Compound, Method, Interfacial energy [J/m^2]
Sr on Si(111), r2SCAN, -0.75
YSi on H-terminated diamond(110), r2SCAN, 0.59
ZnO (000-1) with a LaRh2 overlayer, r2SCAN, -2.26
BP (001) with a Cu overlayer, r2SCAN, 1.35
SiGe (001) with a Gd3Si5 overlayer, r2SCAN, 0.70
Si (001) with an YS overlayer, r2SCAN, 0.69
InP (001) with a Rh3Te2 overlayer, r2SCAN, 0.25
ZnO (000-1) with a ScPd2Ga overlayer, r2SCAN, -3.11
RhGa on BP(001), r2SCAN, 1.03
GaSb (001) with a Zr3Cu4Si2 overlayer, r2SCAN, 0.64
Si (111) with a Sn4As3 overlayer, r2SCAN, 0.29
"Si (001) with an IrSi overlayer, with segregated Bi", r2SCAN, 1.35
AlN (000-1) with a La overlayer, r2SCAN, 1.19
3C-SiC (110) with a ScNi overlayer, r2SCAN, 0.75
Ge (111) with a Gd3Si5 overlayer, r2SCAN, -0.42
"YSi on Si(111), with segregated F", r2SCAN, -0.69
Si (110) with a WB2 overlayer, r2SCAN, 1.66
4H-SiC (0001) with an Au3Cu overlayer, r2SCAN, 1.27
ZnO (000-1) with a NbZn3 overlayer, r2SCAN, 0.71
Pt2Sn3 on Ge(111), r2SCAN, 0.65
Si (111) with a Zr5Ge3 overlayer, r2SCAN, 0.30
WIr3 on AlSb(001), r2SCAN, 0.73
diamond (111) with an In overlayer, r2SCAN, 3.43
CdZnTe2 (001) with a TiGe2 overlayer, r2SCAN, 0.91